Calculated properties

Within r²SCAN+rVV10, BCMo2 (No. 63) is found to have a ΔH_f of -0.30 eV atom⁻¹.

Heusler AlMn2V (No. 225) was studied in MACE-MPA-0 (a learned potential that was trained on PBE), at its own relaxed structure and not DFT's, where its ΔH_f equals -0.31 eV atom⁻¹.